Computed values

With LAK on r2SCAN geometries, we obtain for an O atom (bonded to 3 Ga; 2.65 Å from the defect) at an O vacancy (charge +2; the missing O was bonded to 2 Ga and 1 Zn; nearest metals Zn at 1.6 Å, Ga at 2.3 Å, Ga at 2.3 Å, Ga at 2.6 Å and Ga at 3.2 Å) in amorphous-phase InGaZnO4 (remark: such values missed their lab check; a learned potential made the glass) a quadrupole coupling C_Q of ¹⁷O of 4.30 MHz.